At the transition-state theory with Eckart tunneling on PW6B95-D3(BJ)//ωB97X-D3(BJ) level, the vapour-phase ligand metathesis SiH2Br2 + SiH4 → 2 SiH3Br (remark: not checked against measurements) shows a log10 of the rate constant in cm³ molecule⁻¹ s⁻¹ (100 °C, high-pressure limit) of -35.5, a log10 of the rate constant in cm³ molecule⁻¹ s⁻¹ (200 °C, high-pressure limit) of -30.7, a log10 of the rate constant in cm³ molecule⁻¹ s⁻¹ (300 °C, high-pressure limit) of -27.5 and a log10 of the rate constant in cm³ molecule⁻¹ s⁻¹ (400 °C, high-pressure limit) of -25.2.
According to RPBE//r2SCAN+rVV10, the reaction O-VOCl2* + H2O + H2O → O-VOCl(OH)* + HCl + H2O (co-reactant's ligand exchange; following O-H* + VOCl3 → O-VOCl2* + HCl; the grafted V is bonded to one O of the surface) on α-cristobalite SiO2(101) with 4.9 Q3 silanols (single Si-OH) per nm² (A = 1.63 nm² per surface cell) (remark: r2SCAN+rVV10 missed its lab check on barriers) has an activation barrier (from the adsorbed state) of 0.53 eV, a transition-state energy (relative to the separated reactants) of 0.27 eV, a reverse barrier (from the adsorbed products) of 0.24 eV and an overall barrier (largest rise from any state to a later one, desorption included) of 0.53 eV.
At the RPBE level, O diffusion along the Σ9 (114)[1-10] symmetric tilt grain boundary in bcc Mo (remark: the same calculation in r2SCAN missed its lab check; the path in the bulk is nearly flat, and its top is unsure) shows an activation energy in the easiest direction minus the bulk's of 0.70 eV.
At the rev-vdW-DF2 level, the band of the wag of NH2 bonded to Hf and Si (mixed with the rock of NH2 bonded to Si; twist of NH2 bonded to Hf and Si; the higher in wavenumber of 2 such; one mode per cell) at the reacting site after the step N-HfCl(NH2)2* + NH3 → N-Hf(NH2)3* + HCl (earlier: HfCl4 binds at N-H and loses Cl as HCl, then NH3 replaces the grafted group's Cl with NH2, releasing HCl (twice)) on NH2/NH-terminated β-Si3N4(0001) (6.0 NH2 nm⁻², 6.0 NH nm⁻²) (in-plane cell area of 1.5 nm²) (remark: not checked against measurements; the product may have lower forms) shows an infrared intensity (per cell, field normal to the surface) of 18 km/mol.
According to r2SCAN ΔSCF on r2SCAN+rVV10 geometries, a C atom (bonded to O and Co; C-O 1.14 Å, C-Co 1.76 Å; one of 5 alike) of intact adsorbed dicobalt hexacarbonyl tert-butylacetylene on bare non-crystalline InGaZnO4 (surface coverage 0.86 nm⁻²) (remark: not checked against measurements; one small patch, and a learned potential made the glass; less sure, as electrons probably drifted into a level that the hole pulls down) has a core-level C 1s binding-energy shift (relative to C bonded to O and Co in gaseous CCTBA, a mean over 6 such atoms) of 0.04 eV and a final-state (screening) part of the C 1s shift (relative to C bonded to O and Co in gaseous CCTBA, a mean over 6 such atoms) of -0.80 eV.
According to DFT-r2SCAN, an O atom (bonded to 2 In and 1 Ga; 1.44 Å from the defect) at interstitial H (charge +1; as a hydroxyl; nearest metals Ga at 2.4 Å, Ga at 2.7 Å, In at 2.8 Å, In at 2.8 Å and In at 2.8 Å) in non-crystalline In-Ga oxide of metal composition In:Ga = 1:1 (remark: such values missed their lab check; a learned potential made the glass) has a quadrupole coupling C_Q of ¹⁷O of 2.44 MHz and a field-gradient asymmetry η of 0.78.
At the r2SCAN molecular dynamics level, the recoil ejection of H from the surface of initially clean Si(100)-p(2×2) (asymmetric dimers) with 0.8 HCl/nm² added (H coordinated to 1 Si of the surface and sitting 0.49 Å below the top atom, one run after a 3.683 eV kick straight out along the normal, lateral cell area 1.18 nm², 0 K) shows a greatest force pulling the H back of 2.93 eV/Å, a rise of the H at the greatest force of 0.53 Å, an angle of its flight from the normal (as the H comes clear) of 27 degrees, a kinetic energy of its lateral motion (as the H comes clear) of 0.05 eV, a kinetic energy of the slab (as the H comes clear) of 0.03 eV and a largest displacement in the slab (as the H comes clear) of 0.07 Å.
At the DFT-HSE06 level, C on Ge's site next to N on Ge's site in diamond-cubic Ge (Fd-3m) (at the measured lattice, charge 0, C3v symmetry, local vibrational mode: the 3rd highest of 3) (remark: the cell may be too small) shows a harmonic wavenumber (64-site cell, one k-point) of 333 cm-1.
At the optB86b-vdW on r2SCAN geometries level, Rh solute in nickel disilicide (NiSi2) (Fm-3m) (element-rich limits at μi = μi(pure element) or where a vacancy formation energy reaches zero, other compounds neglected) (remark: the same calculation in r2SCAN missed its lab check; this route is in doubt) shows an equilibrium activation energy of diffusion by Ni vacancies, from its most stable site (Ni-rich) of 6.69 eV and an equilibrium activation energy of diffusion by Ni vacancies, from its most stable site (Si-rich) of 4.88 eV.
According to transition-state theory with Eckart tunneling on PBE0-D3(BJ)//ωB97X-D3(BJ), the gas-phase silylation Cu(iPr-amd) + SiHCl3 → Cu(SiCl3) + HiPr-amd (HiPr-amd: N,N'-diisopropylacetamidine, iPr-amd: N,N'-diisopropylacetamidinate) (remark: not checked against measurements; overstated, as the saddle lies below the reactants; the pair may be trapped as a complex) has a log10 of the rate constant in cm³ molecule⁻¹ s⁻¹ (100 °C, high-pressure limit) of -9.6, a log10 of the rate constant in cm³ molecule⁻¹ s⁻¹ (200 °C, high-pressure limit) of -9.9, a log10 of the rate constant in cm³ molecule⁻¹ s⁻¹ (300 °C, high-pressure limit) of -10.7 and a log10 of the rate constant in cm³ molecule⁻¹ s⁻¹ (400 °C, high-pressure limit) of -11.4.
According to DD-PBE0 on HSE06 geometries, La on Al's site next to Mg on Al's site in α-Al2O3 (R-3c) (charge 0, spin 1/2, about C1 symmetry, nucleus: O with 4 Al at 1.86 to 1.99 Å, 2.74 Å from the atom with the most spin) has an isotropic ¹⁷O hyperfine coupling a of -4.33 MHz, an axial ¹⁷O hyperfine coupling b (A∥ = a + 2b) of -3.67 MHz, a quadrupole coupling eQVzz/h of ¹⁷O of 2.36 MHz and a net spin on the atom (in its Voronoi cell) of 0.019 electrons.
According to B3LYP-D4/C-PCM, the intermediate in the aqueous cleavage of the Si-Si bond of SiF3-SiH3 (a cluster model of silicon) by HF with H3O⁺ (3 further explicit waters, etchant at 1 mol/L, its parts already together, associative path; at this point: adduct) has a Si-Si distance (bond to the leaving group) of 2.343 Å.
At the ωB97X-D3(BJ) level, the TS for gas-phase activation of CH3CH2I by Ru(CH2CHCH2)2 via oxidative addition to form Ru(CH2CHCH2)2(C2H5)I (S = 0 pathway) shows a magnitude of the imaginary frequency of 119 cm-1, a Ru-H distance (additional bond between the two reactants) of 1.75 Å, a Ru-H Mayer bond order (additional bond between the two reactants) of 0.27 and a total Hirshfeld charge on the first reactant's atoms of -0.12 e.
According to DFT-r2SCAN, a Ga atom (bonded to 5 O; 3.90 Å from the defect) at interstitial H (charge +1; as a hydroxyl; nearest metals Ga at 2.5 Å, In at 2.6 Å, Ga at 2.7 Å, In at 2.9 Å and Ga at 2.9 Å) in a-In–Ga–Zn–O with cation ratio In:Ga:Zn = 2:3:1 (remark: not checked against measurements; a learned potential made the glass; without the cell's charged background, about 0.2 eV higher per unit of positive charge; with the core hole its sign may differ) has an initial-state Ga 1s binding-energy shift (relative to its element's mean in the defect-free film) of -0.44 eV and an initial-state Ga 1s binding-energy shift (relative to the same atom without the defect) of 0.04 eV.
At the DFT-r2SCAN level, antipolar orthorhombic (Pbca) HfO2 co-doped with 6.25 cat.% Y and 6.25 cat.% P (fully relaxed Hf28Y2P2O64 supercell, one special quasi-random structure) (remark: not checked against measurements) shows a shortest edge of the pseudocubic cell of 5.082 Å, a middle edge of the pseudocubic cell of 5.088 Å and a longest edge of the pseudocubic cell of 5.236 Å.
According to r2SCAN ΔSCF on r2SCAN+rVV10 geometries, a Si atom (bonded to 4 F, and to O of the surface) of intact adsorbed SiF4 on clean m-HfO2(001) (surface coverage 0.95 nm⁻²) (remark: its lab check passed, but had no case like this; the surface is metastable, as it has a lower form; at best metastable, as a reacted form is lower; a bond of the surface opens) has a core-level Si 2p3/2 binding energy (from the vacuum level of the adsorbate-free surface, calibrated to one measured line) of 110.15 eV.
According to DD-r2SCAN, Al at the C position in 4H-carborundum (C_h site, net magnetic moment 2 μB when the charge is +1 and 1 μB when it is 0) (remark: the same atoms are lower as another defect; the spin is unsure; from an extrapolated curve; such barriers missed their lab check, and real ones can be far lower) has a classical capture barrier from the configuration-coordinate curves (electron capture at charge +1) of 1.64 eV and a classical capture barrier from the configuration-coordinate curves (hole capture at charge 0) of 0.87 eV.
According to RPBE//rev-vdW-DF2, the reaction Ti(CH3)Cp2* → TiCp2* + CH3* on Si/Ti-terminated Ti5Si3(0001) (remark: the program warned about an electronic state; an adsorbate's ring lies on the surface, and has nearly left its metal) has an activation barrier from the adsorbed reactant of 0.56 eV.
At the ωB97M-V//ωB97X-D3(BJ) level, the gas-phase dissociation ScCl3(thf)⁻ → ScCl3⁻ + THF (thf: tetrahydrofuran) (remark: not checked against measurements) shows a dissociation energy at 0 K of 0.34 eV.
At the r2SCAN-D4/SMD//B3LYP-D4 with no outer waters level, the aqueous conversion of [Fe(C2H7O7P2)(H2O)5]⁺ (octahedral, quintet, ligand bound by 1 phosphoryl O, protonated at alcohol O and phosphoryl O ×3) to [Fe(C2H7O7P2)(H2O)4]⁺ (octahedral, quintet, ligand bound by 2 phosphoryl O, protonated at alcohol O and phosphoryl O ×3) (balanced by liquid water; ligand, in any protonation state: 1-hydroxyethane-1,1-diphosphonate) (remark: not checked against measurements) shows a standard Gibbs energy change at 25 °C of -5.1 kJ/mol.
At the HSE06 ΔSCF on r2SCAN geometries level, non-crystalline In-Ga oxide of metal composition In:Ga = 2:1 (defect-free quenched configuration #6) (remark: such values missed their lab check; a learned potential made the glass) shows a change in the mean binding-energy difference O 1s less In 3d (relative to crystalline In2O3) of -0.06 eV and a change in the mean binding-energy difference O 1s less Ga 2p (relative to crystalline β-Ga2O3) of -0.43 eV.
According to ωB97M-V//ωB97X-D3(BJ), gaseous Cu(nacnac)(SMe2) (name: (dimethyl sulfide)(N,N'-dimethyl-2,4-pentanediiminato)copper) has a N 2p share of the orbital emptied by vertical ionization of 46 %, a C 2p share of the orbital emptied by vertical ionization of 42 %, a H 1s share of the orbital emptied by vertical ionization of 5 % and a root-mean-square radius of the orbital emptied by vertical ionization of 2.1 Å.
According to DFT-HSE06, Mg at the Zr position in monoclinic zirconium oxide (net spin moment: 2 μB for charge +2, 1 μB for charge +1) (remark: the same atoms are lower as another defect; the host also self-traps holes; such energies were too low in their lab check) has a vertical photoionization energy (hole release from charge +2) of 1.53 eV.
According to r2SCAN on r2SCAN+rVV10 geometries, a C atom (in C2H6Ga; bonded to 3 H and Ga; one of 2 alike) of the adsorbed product of the step N-H* + GaMe3 → N-GaMe2* + CH4 on TiN(111), with a full layer of NH in the places of the next N (coverage 1.08 per nm²) (remark: an idealized termination; the product may have lower forms; the hole is probably overscreened in this small cell) has a Bader charge of C (with the core hole, counting its charge) of -1.23 e and an adsorbate's gain of Bader electrons with the core hole (which overstates the charge transfer) of 0.40.
According to HSE06 on r2SCAN geometries, an O atom (bonded to 4 In; 3.82 Å from the defect) at an O vacancy holding one H (charge +1; as H on metal; the missing O was bonded to 2 In and 1 Ga; nearest metals Ga at 2.0 Å, In at 2.3 Å, In at 2.7 Å, Zn at 3.7 Å and Ga at 3.8 Å) in a-In–Ga–Zn–O with cation ratio In:Ga:Zn = 10:1:1 (remark: such values missed their lab check; a learned potential made the glass) has a quadrupole coupling C_Q of ¹⁷O of -2.88 MHz.
At the harmonic transition-state theory on optB88-vdW//rev-vdW-DF2 level, the reaction Zr(C2H5)F3* → Zr(C2H4)F3* + H* on Al-terminated D023-ZrAl3(110) (remark: the same calculation in rev-vdW-DF2 missed its lab check on barriers; the barrier may be too low, as DFT didn't follow the whole path) shows a log10 of the forward rate constant in s⁻¹ (200 °C) of 7.9, a log10 of the forward rate constant in s⁻¹ (300 °C) of 8.8, a log10 of the forward rate constant in s⁻¹ (400 °C) of 9.4 and a log10 of the backward rate constant in s⁻¹ (300 °C, per site at unit coverages) of 8.5.
According to HISS, a single absorbed water molecule (intact H₂O or 2 OH) in bulk amorphous Ga-Zn oxide, Ga:Zn = 1:1 (at a site beside a void where it rests at charge 0 as two hydroxyls, with O bonded to Zn at 2.01 Å, Zn at 2.04 Å, Zn at 2.07 Å, and O bonded to Zn at 1.95 Å, Zn at 1.97 Å, Zn at 2.15 Å) (remark: a learned potential made the glass; not checked against measurements, and a related check on crystals missed; one site in one model; includes a lasting rearrangement of the glass) has an energy as two hydroxyls less that as the whole molecule of -1.00 eV.
According to DFT-HSE06, HfO2/GaAs(110) interface with a nearby oxygen vacancy (distance into GaAs from interface 1 of 0.0 Å, interface 1 being the upper (110) face of GaAs against HfO2, neighbours 1 Ga + 1 Hf) (remark: one site in one model; one charge is only metastable; this method missed its lab check) has a transition level above valence band of GaAs (+2/0) of -0.05 eV, a transition level below conduction band of GaAs (+2/0) of 1.29 eV, a transition level above valence band of amorphous HfO2 (+2/0) of 3.45 eV, a transition level below conduction band of amorphous HfO2 (+2/0) of 2.11 eV, a transition level above valence band of GaAs (+1/0) of -0.13 eV and a transition level below conduction band of GaAs (+1/0) of 1.38 eV.
According to DFT-r2SCAN, diffusion of interstitial Ir in trinickel silicide (Ni3Si) (Pm-3m) (remark: not checked against measurements) has a migration barrier (within the (100) plane) of 1.39 eV, a migration barrier (in all three dimensions) of 1.46 eV and a solution energy at the highest saddle (against bulk Ir) of 5.35 eV.
According to harmonic transition-state theory on rev-vdW-DF2, the reaction Rh(acac)(cod)* → Rh(cyclo[CH2CH2CHCHCH2CHCHCH])(acac)* + H* on Rh(211) (acac: acetylacetonate, cod: 1,5-cyclooctadiene) (remark: this method missed its lab check on barriers) has a log10 of the forward rate constant in s⁻¹ (200 °C) of 10.0, a log10 of the forward rate constant in s⁻¹ (300 °C) of 10.5 and a log10 of the forward rate constant in s⁻¹ (400 °C) of 10.9.
According to HSE06 on r2SCAN geometries, an O atom (bonded to 3 In; 3.69 Å from the defect) at interstitial H (charge -1; as a hydroxyl; nearest metals Zn at 2.4 Å, Zn at 2.7 Å, In at 2.7 Å, In at 2.9 Å and In at 2.9 Å) in a-In–Ga–Zn–O with cation ratio In:Ga:Zn = 3:1:1 (remark: such values missed their lab check; a learned potential made the glass; metals trap two of the electrons, and in HSE06 such forms are almost never as stable as charge +1; includes a lasting rearrangement of the glass; the sign means little, as η is near 1) has a quadrupole coupling C_Q of ¹⁷O of 5.00 MHz.
At the RPBE//rev-vdW-DF2 level, AlCl3(ads) → AlCl2(ads) + Cl(ads) on acac-precovered (2.5 nm⁻²) Al/Sc-terminated Al3Sc(111) (2.03 nm² cell, acac: acetylacetonate) (remark: the layer rearranges into a higher form than its reference, and a lower one may exist; the barrier may be too high, as the path starts above the reactants' lowest state) shows an activation barrier from the adsorbed reactant of 0.10 eV.